| Compound | Symmetry | Theory | Bulk modulus [GPa] |
|---|---|---|---|
| ZrVSi | P4/nmm | r2SCAN meta-GGA | 155 |
| NiP2O7 | R-3 | r²SCAN+U | 91 |
| rhombohedral Nb₂Cr₃Fe | R3̄m, no. 166 | r2SCAN meta-GGA | 216 |
| orthorhombic SrCa₂Al₄ | Immm, no. 71 | r2SCAN meta-GGA | 36 |
| monoclinic AgCrF₄ | P2₁/c, no. 14 | r²SCAN+U | 61 |
| MoBe12 | I4/mmm | r2SCAN meta-GGA | 144 |
| cubic Cr₆RuSi | Pm3̄, no. 200 | r2SCAN meta-GGA | 121 |
| hexagonal Yb₂Ni₁₂P₇ | P6̄, no. 174 | r2SCAN meta-GGA | 179 |